We ran PBE+D3(BJ) on P4O3S3 (space group C2, No. 5) and found that its formation energy from the elements is -0.77 eV atom⁻¹.

When ordered Mg0.5Zn0.5Ga0.5Al1.5O4 (space group R3m, No. 160) is calculated with PBE (remark: doubtful: it includes the strain energy of another functional's geometry), the formation energy from the elements is -2.68 eV atom⁻¹.

We ran rev-vdW-DF2 on VSnHfSe6 (space group P3m1) and found that its formation energy from the elements is -0.74 eV atom⁻¹.

When an ultrathin sheet of ordered BiBrCl0.5I1.5 is calculated with PBEsol+D3, the formation energy from the elements is -0.91 eV atom⁻¹.

When NbWTe4 (space group P-6m2) is calculated with PET-MAD-S 1.6 (machine-learned potential) (remark: doubtful: it includes the strain energy of another functional's geometry), the formation energy from the elements is -0.30 eV atom⁻¹.

We ran r2SCAN on AgCuAl2 (space group P-6m2, No. 187) and found that its formation energy from the elements is -0.07 eV atom⁻¹.

When Pt2Cu (space group I4/mcm) is calculated with LDA (remark: doubtful: it includes the strain energy of another functional's geometry), the formation energy from the elements is 0.12 eV atom⁻¹.

When MgCdZn2Te4 (space group P3m1) is calculated with PBEsol (remark: doubtful: it includes the strain energy of another functional's geometry), the formation energy from the elements is -0.46 eV atom⁻¹.